{"formula": "the reaction WOCl4* → WCl4* + O* on Si-terminated tetragonal WSi2(112) precovered with 6.4 Cl per nm²", "case": "1.24 nm² cell", "xc": "r2SCAN+rVV10//rev-vdW-DF2", "remark": "the same calculation in rev-vdW-DF2 missed its lab check on clean surfaces' barriers; the layer has a lower arrangement that the search missed; the saddle has no imaginary mode on a rigid slab; the surface itself rearranges; the layer rearranges into a higher form than its reference, and a lower one may exist; may include a further rebuilding of the surface; DFT didn't follow the whole path; the saddle is mainly another motion than the bond's breaking", "energy of the activated complex relative to the reactant in the gas phase [eV]": 0.83}
{"formula": "parallel bilayer of CdI2-type ZnBr2 on SnSe2 sliding from AbC AbC to AbC BcA stacking", "case": "sites lettered from the bottom, anions in capitals, strained to a common lattice", "xc": "optB86b-vdW", "remark": "not checked against measurements", "lattice constant [angstrom]": 3.791, "shift in the vacuum electrostatic potential step, Δ(V_above − V_below) [mV]": -14.9, "reversible 2D polarisation P⊥ (half the absolute change in perpendicular dipole moment per unit area) [pC/m]": 0.066}
{"formula": "a-InGaZnO (In:Ga:Zn = 4:1:1)", "case": "In atom (bonded to 6 O at 2.10 to 2.25 Å), defect-free, quenched sample 6", "xc": "r2SCAN with semicore states", "remark": "such values missed their lab check, which had only other elements; a learned potential made the glass", "¹¹⁵In nuclear quadrupole coupling constant (C_Q) [MHz]": 116}
{"formula": "hydroxylated rutile SnO2(110), with 4.7 terminal OH and 4.7 bridging OH per nm²", "case": "F atom (in F5W; bonded to W) of the adsorbed product of the step O-H* + WF6 → O-WF5* + HF, coverage 0.78 per nm²", "xc": "r2SCAN ΔSCF on r2SCAN+rVV10 geometries", "remark": "not checked against measurements; the product may have lower forms", "initial-state contribution to the F 1s core-level shift relative to F bonded to W in gas-phase WF6 [eV]": -2.02}
{"formula": "tetragonal (P42/nmc) Hf0.5Zr0.5O2 with Ba on 3.12% of the cation sites and compensating vacancies on 1.56% of the O sites", "case": "clamped to the polar phase's (111) plane at +3% biaxial strain, in its own lowest orientation, one quasi-random Zr16Hf15BaO63 cell", "xc": "HSE06 on r2SCAN+rVV10 geometries", "remark": "not checked against measurements; the tetragonal cell is distorted, and is tetragonal only on average", "highest occupied state relative to that of the polar Pca2_1 film (anion alignment) [eV]": 0.04, "CBO with respect to the polar Pca21 film, aligned at the anions [eV]": 0.09}
{"formula": "gaseous CHFCl2", "case": "name: dichlorofluoromethane", "xc": "G0W0@ωB97X-D3(BJ)//ωB97X-D3(BJ)", "electron binding energy of occupied level 1, numbered downward from the highest with degenerate levels taken together [eV]": 12.0, "electron binding energy of occupied level 2, numbered downward from the highest with degenerate levels taken together [eV]": 12.4, "electron binding energy of occupied level 3, numbered downward from the highest with degenerate levels taken together [eV]": 13.1, "electron binding energy of occupied level 4, numbered downward from the highest with degenerate levels taken together [eV]": 14.6, "electron binding energy of occupied level 5, numbered downward from the highest with degenerate levels taken together [eV]": 15.0, "electron binding energy of occupied level 6, numbered downward from the highest with degenerate levels taken together [eV]": 17.9}
{"formula": "hydroxylated monoclinic ZrO2(-111), with 4.5 bridging OH per nm²", "case": "surface Zr atom (bonded to 7 O, and to O of the adsorbate; 1.7 Å below the adsorbate-free surface's top heavy atom) beside adsorbed atomic O, coverage 0.75 per nm²", "xc": "PBEsol ΔSCF on r2SCAN+rVV10 geometries", "remark": "its lab check passed, but had no case like this; its calibration, in a metal, may not carry over; a bond of the surface opens; less sure for a transition metal in a compound", "EB(Zr 3d5/2) (adsorbate-free surface E_vac = 0, calibrated to one experimental line) [eV]": 185.96}
{"formula": "InP", "case": "diffusion of interstitial C, path: the lowest for long-range travel, charge +2", "xc": "r2SCAN meta-GGA", "remark": "a rival form or path lies close; this method missed its lab check", "Em(ΔV/V0 = -1.5%, hydrostatic strain) [eV]": 1.146, "Em(ΔV/V0 = +1.5%, hydrostatic strain) [eV]": 1.187, "activation energy for migration in the most favorable orientation, (001) biaxial strain of -2% [eV]": 0.957, "activation energy for migration in the most favorable orientation, (001) biaxial strain of +2% [eV]": 1.093, "Em under [110] uniaxial stress at -1% strain (most favourable orientation) [eV]": 1.082, "Em under [110] uniaxial stress at +1% strain (most favourable orientation) [eV]": 1.121}